DFT results

According to PBEsol, TaNbN2 (space group Pmm2) (2 + 2 superlattice) has a volume of 11.2 Å³/atom.